{"compound": "LiCaN", "space_group": "Pnma, orthorhombic", "system": "element: Li, temperature: 600, vacancies: 2", "method": "PET-MAD, by classical dynamics", "log₁₀ Li-ion conductivity (or upper bound) at 600 K with 2% Li vacancies from MD with a universal interatomic potential [S/cm]": 0.10, "Ea for Li diffusion (2% Li-site vacancies, uMLIP-MD) [eV]": -0.12}